compound  space group  system  method  g(E_F), electronic density of states per atom at the Fermi level [states/(eV atom)]
HfSi  Pnma  randomly placed Hf atoms on Si sites, 6.2 per 100 lattice sites, or 12% of the Si sites  DFT-PBEsol  0.49